Computed values

Formula	Space group	Theory	Result
orthorhombic Hf6NbIn5	Cmmm	DFT-r2SCAN	occupation n_5p per In atom 2.3; occupied In 5p band center relative to the Fermi level -2.92 eV
monoclinic potassium yttrium carbonate	C2/c	DFT-r2SCAN	occupation n_3p per K atom 6.0; occupied K 3p band centre relative to the VBM -11.41 eV; occupation n_4d per Y atom 1.1; occupied Y 4d band centre relative to the VBM -4.07 eV; occupation n_2p per C atom 1.4; occupied C 2p band centre relative to the VBM -5.94 eV
orthorhombic Pb(N3)Br	Pnma	DFT-r2SCAN	occupation n_6s per Pb atom 2.0; occupied Pb 6s band centre relative to the VBM -6.51 eV; occupation n_6p per Pb atom 1.1; occupied Pb 6p band centre relative to the VBM -3.39 eV; occupation n_2p per N atom 3.2; occupied N 2p band centre relative to the VBM -4.76 eV
Na4Np3TaN8	R-3m	DFT-r2SCAN	occupation n_2p per N atom 3.9; occupied N 2p band center relative to the Fermi level -3.32 eV
cubic Hf2TaN4	Fd-3m	DFT-r2SCAN	occupation n_5d per Hf atom 2.1; occupied Hf 5d band center relative to the Fermi level -5.22 eV; occupation n_5d per Ta atom 2.8; occupied Ta 5d band center relative to the Fermi level -5.64 eV; occupation n_2p per N atom 4.2; occupied N 2p band center relative to the Fermi level -5.10 eV
tetragonal Sr4Rh3O10	I4/mmm	DFT-r2SCAN	occupation n_4d per Rh atom 6.9; occupied Rh 4d band center relative to the Fermi level -3.97 eV; occupation n_2p per O atom 5.1; occupied O 2p band center relative to the Fermi level -3.51 eV
monoclinic Ca2PdInO6	P21/c	DFT-r2SCAN	occupation n_2p per O atom 5.0; occupied O 2p band center relative to the Fermi level -2.01 eV
C24H24N6O8S2Zn	P-1	r2SCAN+rVV10	occupation n_2p per N atom 3.5; occupied N 2p band centre relative to the VBM -5.12 eV; occupation n_1s per H atom 0.6; occupied H 1s band centre relative to the VBM -6.56 eV; occupation n_3d per Zn atom 10; occupied Zn 3d band centre relative to the VBM -5.31 eV